First-principles data

compound  space group  system  method  remark  surface energy [J/m2]
(101) Nb4NiP surface  P4/mcc  7.7 Å film  PET-OMat-S (machine-learned potential)  -  2.1
(101) La2O5Se2Ta2 surface  I4/mmm  12.0 Å film  SOGGA  doubtful: it includes the strain energy of another functional's geometry  0.9
(0001) AgRu2Y4 surface  R-3m  7.7 Å film  DFT (r2SCAN)  -  1.0
MgMnAu2  P4/mmm  (110) surface, 11.3 Å film  mBEEF  doubtful: it includes the strain energy of another functional's geometry  1.0
9R Li  R-3m  (0001) surface, 5.0 Å film  DFT (r2SCAN)  -  0.5
(11-20) Ru surface  R-3m  6.7 Å film  EAM (force field)  -  3.0
(11-20) Sb2ScY surface  P-3m1  12.6 Å film  DFT-LDA  doubtful: it includes the strain energy of another functional's geometry  1.2
(100) AuPtSn2Sr surface  P4/nmm  4.7 Å film  PET-OMAD-S (machine-learned potential)  -  0.7
(101) Fe2PrSi2 surface  I4/mmm  3.6 Å film  DFT (PBEsol)  -  1.9
(10-11) AgPd2Sn4 surface  R-3m  3.7 Å film  DFT (r2SCAN)  -  0.7
(11-20) AlCoLa2O6 surface  R-3  8.0 Å film  DFT (r2SCAN)  -  1.6
Li2CaAg2P2  R-3m  (11-20) surface, 10.6 Å film  DFT (PBEsol)  -  1.0
(010) Ca5SrZn6 surface  Cmmm  7.8 Å film  r²SCAN+SOC  doubtful: it includes the strain energy of another functional's geometry  0.8
(110) InIrO4 surface  I41md  9.3 Å film  DFT (r2SCAN)  -  1.3
Ca2AlSi  Amm2  (010) surface, 15.5 Å film  DFT-LDA  -  1.0
(010) K2S4SrZn2 surface  C2/m  8.0 Å film  vdW-DF3-opt1  doubtful: it includes the strain energy of another functional's geometry  0.7